Computed values

PBEsol run on Cu-Co-Pt-Ni compound Cu3Co2PtNi2 in Fmmm finished: cell volume per atom = 11 Å³ per atom